With r²SCAN, we obtain for Be migration by the interstitial mechanism in Ta4N3 (space group I4/mmm) (vacancy-ordered rock-salt structure) a Bader charge of Be (in the lowest state) of 0.55 e, a magnetic moment of Be (in the lowest state) of 0 μB, a relaxation volume (in the lowest state) of 6.3 Å³ and a shortest Be-Ta distance (in the lowest state) of 2.19 Å.

Calculations on the beryllium-sulfur pair (Be_Ga–S_As) in zinc-blende GaAs (charge 0, atom: Be with 1 S at 2.29 Å and 3 As at 2.30 Å, part of the defect) with r²SCAN yield a Bader charge of Be (ground state) of 1.56 e.

With r²SCAN, we obtain for interstitial Be in IrSi (space group Pnma) a Bader charge of Be of 1.63 e, a magnetic moment of Be of 0 μB, a relaxation volume of 6.6 Å³, a shortest Be-Si distance of 2.19 Å and a shortest Be-Ir distance of 2.37 Å.

With r²SCAN, we obtain for Be migration by the vacancy mechanism in TiN (space group Fm-3m) (on Ti's site, paired with a vacancy of Ti) a Bader charge of Be (in the lowest state) of 1.74 e, a magnetic moment of Be (in the lowest state) of 0 μB, a relaxation volume (in the lowest state) of -5.7 Å³ and a shortest Be-N distance (in the lowest state) of 1.72 Å.

With r²SCAN, we obtain for vacancy-mediated migration of beryllium in NbB2 (space group P6/mmm, #191) (replacing niobium, with a niobium-site vacancy as its partner) a Bader charge of Be (at the transition state) of 1.54 e, a magnetic moment of Be (at the transition state) of 0.08 μB, a relaxation volume (at the transition state) of -1.7 Å³, a shortest Be-B distance (at the transition state) of 2.03 Å and a shortest Be-Nb distance (at the transition state) of 2.51 Å.

Calculations on Be_i in a-SiN:H ([H] = 20 at.%) (q = 0, ensemble mean over amorphous models, lowest-energy site in each) with r²SCAN (remark: the glass is a bond-switching model; the guest binds to a flaw of the glass in some cells) yield a Bader charge of Be of 1.72 e and a net spin moment of 0.0 μB.

With r²SCAN, we obtain for Be migration by the interstitial mechanism in IrO2 (space group P42/mnm) a Bader charge of Be (in the lowest state) of 1.75 e, a magnetic moment of Be (in the lowest state) of 0 μB, a relaxation volume (in the lowest state) of 7.0 Å³ and a shortest Be-O distance (in the lowest state) of 1.64 Å.

Calculations on Be migration by the interstitial mechanism in WN (space group Pm-3m) with r²SCAN yield a Bader charge of Be (in the lowest state) of 1.76 e, a magnetic moment of Be (in the lowest state) of 0 μB, a relaxation volume (in the lowest state) of 3.4 Å³ and a shortest Be-N distance (in the lowest state) of 1.94 Å.